Q: What does r2SCAN ΔSCF on r2SCAN+rVV10 geometries give for an F atom (bonded to C; one of 2 alike) of intact adsorbed CF2 on bare Rh(111) (coverage 1.01 per nm²) (remark: not checked against measurements)?
A: The F 1s BE shift (after adding the work function of the surface without adsorbates, reference: F attached to C in CF2 vapor) is -4.86 eV, the initial-state contribution to the F 1s core-level shift relative to F bonded to C in gas-phase CF2, with the work function of the adsorbate-free surface added is -1.12 eV and the F 1s final-state shift (screening part only) vs. C-bonded F in CF2(g), after adding the adsorbate-free surface work function is -3.74 eV.

Q: What does transition-state theory on r2SCAN+rVV10 give for one Ar atom in ZrO2 in the amorphous state (passing through a ring of 5 Zr and 5 O at one periodic cell's bottleneck, centred 1.39 Å from the nearest atom of the undisturbed structure, closest contact 2.55 Å between Ar of the gas and O of the glass) (remark: not checked against measurements; a learned potential made the glass; bonds of the glass change; a lower path may be missing; uncertain by an order of magnitude or more; a real film may be far more permeable)?
A: The log10 permeability coefficient (mol m⁻¹ s⁻¹ Pa⁻¹) for that cell at 25 °C, dilute gas is -107.4, the log10 permeability coefficient (mol m⁻¹ s⁻¹ Pa⁻¹) for that cell at 200 °C, dilute gas is -73.0 and the log10 permeability coefficient (mol m⁻¹ s⁻¹ Pa⁻¹) for that cell at 400 °C, dilute gas is -55.5.

Task: estimate the hybrid DFT (HSE06) result for wz-AlN:Zn,W with 6.25% Zn and 2.08% W as percentages of all cation sites (cell and ions relaxed to zero stress, single Al44Zn3WN48 SQS cell) (remark: this method missed its lab check).
Answer: calculated Eg (counting any defect levels) 2.90 eV

Task: estimate the scalar-relativistic r2SCAN result for an isolated neutral B–P atom pair (collision treated classically, repulsive wall only, lowest state found, as a function of relative translational energy) (remark: not checked against measurements).
Answer: transport cross-section σtr at E = 100 eV 1.77 Å², transport cross-section σtr at E = 300 eV 0.859 Å², transport cross-section σtr at E = 1000 eV 0.348 Å² and transport cross-section σtr at E = 3000 eV 0.122 Å²

Task: estimate the ωB97M-V//ωB97X-D3(BJ) result for gaseous NbF5(AsH3) (name: (arsine)pentafluoroniobium).
Answer: cation total energy change from the neutral's equilibrium geometry to its own (a weakly bound complex of fragments) -1.98 eV and energy change of the anion on relaxation from the neutral geometry -0.82 eV

Q: What does PBE0-D3(BJ) give for gaseous WOF4(OMe2)?
A: The min. d(W-O) (central atom–ligand) is 1.672 Å, the longest W–O coordination distance at the W center is 2.365 Å, the central-atom-to-ligand W-F distance is 1.855 Å, the q_IAO of the central W is 2.25 e and the QTAIM atomic charge q(W) at the central atom is 3.32 e.

Q: What does hybrid DFT (HSE06) give for a vacancy–boron defect pair (V_Si–B_Si) in 4H-silicon carbide (at two h-type Si lattice sites, spin moment 1 μB in the 0 charge state and 0 μB in the -1 charge state) (remark: the same atoms are lower as another defect; may be a broken-symmetry spin state; the spin is unsure; such values missed their lab check)?
A: The lattice relaxation energy in charge state 0, starting from the relaxed structure of charge state -1 is 0.44 eV, the HR factor, q = 0, starting at the q = -1 geometry is 10, the effective phonon energy ħΩ in charge state 0, along the 0/-1 configuration coordinate is 36 meV, the lattice relaxation energy in charge state -1, starting from the relaxed structure of charge state 0 is 0.65 eV, the HR factor, q = -1, starting at the q = 0 geometry is 11 and the effective phonon energy ħΩ in charge state -1, along the 0/-1 configuration coordinate is 56 meV.

Task: estimate the r2SCAN-D4//ωB97X-D3(BJ) result for the dissociation of IrFCl2 into IrFCl and Cl in the gas phase (remark: not checked against measurements).
Answer: ΔE_diss(0 K) 2.77 eV

Q: What does transition-state theory with Eckart tunneling on CCSD(T)//ωB97X-D3(BJ) give for the formation of MoF5 and CH3F from MoF6 and CH3 via gas-phase abstraction (remark: not checked against measurements; its basis overbinds saddles with such heavy atoms, so the barrier is probably too low)?
A: The base-10 logarithm of the limiting high-pressure rate constant k∞ in cm³ molecule⁻¹ s⁻¹ at 100 °C is -19.7, the base-10 logarithm of the limiting high-pressure rate constant k∞ in cm³ molecule⁻¹ s⁻¹ at 200 °C is -17.9, the base-10 logarithm of the limiting high-pressure rate constant k∞ in cm³ molecule⁻¹ s⁻¹ at 300 °C is -16.8 and the base-10 logarithm of the limiting high-pressure rate constant k∞ in cm³ molecule⁻¹ s⁻¹ at 400 °C is -15.9.

Q: What does DFT (LDA) give for layered hexagonal (held flat) GaN with Sc on 50% of the cation sites, with the dopants confined to every second basal plane (stress-free, Ga24Sc24N48 cell)?
A: The a-axis length is 3.504 Å and the lattice constant c is 4.429 Å.

Q: What does ωB97X-D3(BJ) give for gaseous IrOCl3⁻ (doublet, anion of: trichlorooxoiridium) (remark: a ground state's spin is unsure)?
A: The q_Hirshfeld(Ir) is 0.25 e, the q_Hirshfeld(O) is -0.25 e, the minimum Hirshfeld charge on a single Cl atom is -0.37 e, the highest Hirshfeld charge on any Cl atom is -0.28 e, the unpaired spin population on iridium from Hirshfeld analysis is 0.49 and the unpaired spin population on oxygen from Hirshfeld analysis is 0.45.

Q: What does B2GP-PLYP-D3(BJ)//ωB97X-D3(BJ) give for the gas-phase ion-pair formation e⁻ + AlMe2(StBu) → AlMe2⁺ + StBu⁻ + e⁻ (remark: not checked against measurements)?
A: The reaction threshold energy from thermochemistry at 0 K is 8.08 eV.

Task: estimate the r2SCAN-D4//PBE0-D3(BJ) result for the gas-phase reaction PH2(NEtMe) → PH3 + MeN=CHMe (remark: not checked against measurements).
Answer: heat of reaction at 298 K (ΔH, negative if exothermic) 54.9 kJ/mol

Q: What does DFT (r2SCAN) give for H on N's site in wurtzite AlN [P63mc]?
A: The nearest-neighbour H–Al distance, charge state +2 is 2.03 Å, the H dopant offset from the lattice site at q = +2 is 0.15 Å, the nearest-neighbour H–Al distance, charge state 0 is 1.62 Å, the H dopant offset from the lattice site at q = 0 is 1.73 Å, the nearest-neighbour H–Al distance, charge state -1 is 1.69 Å and the H dopant offset from the lattice site at q = -1 is 1.34 Å.

Q: What does r2SCAN+rVV10 give for one titanium atom on an unsupported, defect-free monolayer of 1T-PtSe2 (remark: not checked against measurements; may not be converged; a trap on the path costs more to leave)?
A: The cross-layer diffusion barrier starting at the landing site is 0.14 eV.

Task: estimate the RPBE//rev-vdW-DF2 result for the surface reaction MoO2Br2(ads) + AlH3(ads) → AlH3Br(ads) + MoO2Br(ads) on Mo(110) (remark: the path may rise further; only an estimate, as no saddle converged).
Answer: energy barrier measured from the isolated adsorbed reactants 0.86 eV

Q: What does PBE0-D3(BJ)//ωB97X-D3(BJ) give for gaseous CoMe2 (name: dimethylcobalt) (remark: not checked against measurements; not a one-electron transition, so may not be a spectrum's first strong band)?
A: The VIE is 8.50 eV.

Task: estimate the rev-vdW-DF2 with HSE06 band edges result for In on Ga's site in alpha-Ga2O3 [R-3c] (with the pure elements as reservoirs) (remark: not checked against measurements).
Answer: formation energy for EF in the middle of the band gap 1.41 eV and energetically most favorable charge state, Fermi level halfway between VBM and CBM 0.00 e

Task: estimate the DFT (r2SCAN) result for a Ga atom (bonded to 4 O; 3.13 Å from the defect) at interstitial H (charge +1; as a hydroxyl; nearest metals Ga at 2.2 Å, Zn at 2.4 Å, Zn at 2.5 Å, Zn at 2.6 Å and Ga at 2.7 Å) in Ga-Zn-O in the amorphous phase (Ga:Zn at. ratio 1:1) (remark: not checked against measurements; a learned potential made the glass; without the cell's charged background, about 0.2 eV higher per unit of positive charge; with the core hole its sign may differ).
Answer: initial-state Ga 1s core-level shift (CLS) from the mean Ga binding energy in the defect-free film 0.13 eV and initial-state contribution to the Ga 1s binding energy shift, referenced to the same atom with no defect present 0.04 eV

Task: estimate the DFT (r2SCAN) result for an O atom (bonded to 1 Ga and 2 Zn; 2.79 Å from the defect) at an O vacancy (charge +2; the missing O was bonded to 1 In, 1 Ga and 2 Zn; nearest metals In at 2.2 Å, Zn at 2.6 Å, Zn at 2.8 Å, Ga at 2.9 Å and Zn at 3.0 Å) in a-In–Ga–Zn–O with cation ratio In:Ga:Zn = 5:1:6 (remark: such values missed their lab check; a learned potential made the glass; the structure isn't a minimum in HSE06).
Answer: ¹⁷O NMR quadrupolar coupling parameter C_Q -3.77 MHz and quadrupolar asymmetry 0.66

Q: What does optB88-vdW//r2SCAN+rVV10 give for GeH4 adsorbed on amorphous Si3N4 with 4.3 NH2 and 4.3 NH per nm² (1.16 nm² cell) (remark: not checked against measurements; one patch of a glass that a learned potential made; the slab has a lower form)?
A: The adsorption energy for molecular (undissociated) adsorption, negative if favourable is -0.40 eV.

Q: What does ωB97M-V/SMD//B3LYP-D4 with no outer waters give for aqueous [Zn(NH3)(OH)(H2O)3]⁺ (trigonal bipyramidal, singlet)?
A: The intrinsic atomic orbital (IAO) charge of the Zn atom is 1.54 e, the intrinsic atomic orbital charge on the ammonia ligand is 0.12 e, the hydroxide ligand IAO charge is -0.83 e, the mean IAO charge of the aqua ligands is 0.05 e and the max q_IAO(H) is 0.436 e.

Q: What does scalar-relativistic r2SCAN give for an isolated neutral Cu–Ga atom pair (most stable electronic state found)?
A: The highest occupied molecular orbital (HOMO) energy at r = 0.25 Å is -6.48 eV, the highest occupied molecular orbital (HOMO) energy at r = 0.3 Å is -5.88 eV, the highest occupied molecular orbital (HOMO) energy at r = 0.35 Å is -3.51 eV, the highest occupied molecular orbital (HOMO) energy at r = 0.4 Å is -2.82 eV, the highest occupied molecular orbital (HOMO) energy at r = 0.45 Å is -2.20 eV and the highest occupied molecular orbital (HOMO) energy at r = 0.5 Å is -2.42 eV.

Task: estimate the ωB97M-V//ωB97X-D3(BJ) result for electron-impact ion-pair formation from gas-phase SiF2(OH) giving SiF(OH)⁺ and F⁻ (remark: not checked against measurements).
Answer: reaction threshold energy from thermochemistry at 0 K 10.88 eV

Task: estimate the ωB97M-V//ωB97X-D3(BJ) result for e + GeClI3 → Cl + GeI3+ + 2e (dissociative ionization, gas phase) (remark: not checked against measurements).
Answer: reaction threshold energy from thermochemistry at 0 K 11.16 eV

Task: estimate the detailed balance with unit sticking on rev-vdW-DF2 result for AlH2(N(CH3)2) adsorbed on Al-terminated γ-TiAl(110) (remark: this method missed its lab check on binding energies).
Answer: log10(k_des/s⁻¹) at 200 °C -5.3, log10(k_des/s⁻¹) at 300 °C -1.3 and log10(k_des/s⁻¹) at 400 °C 1.5

Q: What does DFT (r2SCAN) give for an In atom (bonded to 4 O and 1 H; to 6 O without the defect; 1.95 Å from the defect) at an O vacancy holding two H (charge 0; as two H on metals; the missing O was bonded to 3 In and 1 Zn; nearest metals In at 2.1 Å, In at 2.3 Å, Zn at 2.3 Å, In at 2.4 Å and Zn at 2.9 Å) in InGaZnO4 in the amorphous state (remark: such values missed their lab check, which had only other elements; a learned potential made the glass; includes a lasting rearrangement of the glass)?
A: The ¹¹⁵In nuclear quadrupole coupling constant (C_Q) is -207 MHz and the quadrupolar asymmetry is 0.76.

Q: What does RPBE give for Si at the Σ7 (321)[-111] symmetric tilt grain boundary in fcc Ir (one solute atom per 0.83 nm²) (remark: the same calculation in r2SCAN missed its lab check)?
A: The lowest segregation energy, referenced to a substitutional site in bulk Ir (negative values favour segregation) is -0.90 eV.

Task: estimate the HSE06 on r2SCAN geometries result for an O atom (bonded to 3 Ga; 3.06 Å from the defect) at interstitial H (charge -1; as H on metal; nearest metals Ga at 1.7 Å, In at 2.0 Å, Ga at 3.1 Å, Ga at 3.2 Å and Ga at 3.2 Å) in In-Ga-O in the amorphous phase (In:Ga at. ratio 1:5) (remark: such values missed their lab check; a learned potential made the glass; usually not the lowest form at this charge; includes a lasting rearrangement of the glass; the sign means little, as η is near 1).
Answer: ¹⁷O NMR quadrupolar coupling parameter C_Q 4.11 MHz

Q: What does DFT (r2SCAN) give for O-deficient site (V_O) with 2 H added, close to the a-SiO2/a-InGaZnO4 interface (0.7 Å into the a-InGaZnO4 from interface 2) (remark: one site in one model; a lower structure may be missing; the passivant doesn't stay bonded at the defect; includes a wider rearrangement of the stack; an unsure charge correction; its depth differs with its charge; not checked against measurements)?
A: The −ΔE for the capture of 2 free H atoms, EF at the VBM of a-InGaZnO4 is 9.19 eV, the energy released on binding 2 free H atoms, for EF at mid-gap of amorphous InGaZnO4 is 7.68 eV and the energy required to remove 2 H as free atoms, with EF at the CBM of amorphous InGaZnO4 is 6.17 eV.

Q: What does transition-state theory on r2SCAN+rVV10 give for ZrCl4 adsorbed on a full inhibitor layer of (dimethylamino)trimethylsilane (bound by SiMe3(NMe2) → SiC5H14N* + ½ H2; 2.0 per nm²), less one molecule per cell, on bare W(110) (1.48 nm² cell) (remark: not checked against measurements; with estimated vibrations)?
A: The Arrhenius Ea for molecular desorption at 250 °C is 3.81 eV, the log10 of the frequency factor for molecular desorption in s⁻¹ at 250 °C is 17.7, the common logarithm of k_des in s⁻¹ for the molecularly adsorbed species leaving intact at 150 °C is -27.7, the common logarithm of k_des in s⁻¹ for the molecularly adsorbed species leaving intact at 250 °C is -19.0 and the common logarithm of k_des in s⁻¹ for the molecularly adsorbed species leaving intact at 350 °C is -13.2.

Q: What does r2SCAN-D4/SMD//B3LYP-D4 with no outer waters give for the formation of [Al(C3H5O3)(H2O)4]²⁺ and 2 H2O from [Al(H2O)6]³⁺ and C3H5O3⁻ in aqueous solution (ligand, in any protonation state: L-lactate) (remark: the same calculation in ωB97M-V/SMD missed its lab check; the method's mean absolute error on like measurements is 8.8 log units)?
A: The log stability constant (log₁₀ K) at 25 °C is 11.7.